PbPd2Sm [P63/mmc, No. 194] / DFT-r2SCAN / volume: 21.4 A^3/atom
HfC2N4 [P21/c, No. 14], He_i defect / DFT-r2SCAN (remark: in a cell of 42 atoms) / single-atom helium binding energy in the host: 0.00 eV / partial atomic volume of a single added He atom: 1.6 Å3
PtNi2Se4 [R-3m, No. 166] / DFT-r2SCAN / theoretical energy gap: 0.00 eV
AlIr2Mg [P4/mmm, No. 123] / DFT-r2SCAN / bulk modulus B_0: 196 GPa
IrSiSe [P21/c, No. 14] / DFT-r2SCAN / shear modulus G: 101 GPa / Young's modulus: 251 GPa
NaGeP [P63mc, No. 186] / r2SCAN+rVV10 / bulk modulus B_0: 46 GPa
Sr2MnGe3P6O24 [P-1, No. 2], compare: mixture / RPBE / bandgap computed using the RPBE functional: 2.71 eV
Sn2CaSr2O7 [Cmc21, No. 36] / r2SCAN+rVV10 / bulk modulus B_0: 141 GPa
Bi6Zr9CsN6 [P31m, No. 157] / DFT-r2SCAN / crystallographic density D_x: 7.79 g/cm3 / energy relative to the most stable decomposition products: 63 meV per atom / E_coh: 5.48 eV/atom / density of states at the Fermi level: 0.34 per eV per atom
CaCs2Cl4 [Pnma, No. 62], (001) facet / DFT-r2SCAN (remark: perhaps lowered by a distortion) / γ_surf: 0.12 J m⁻²
CuZn2InSe4 [I-42m] / DFT-r2SCAN / magnetic moment per atom: 0.00 Bohr magnetons per atom
K7SrAl8O15N [P-1] / DFT-r2SCAN / magnetic moment per atom: 0.00 Bohr magnetons per atom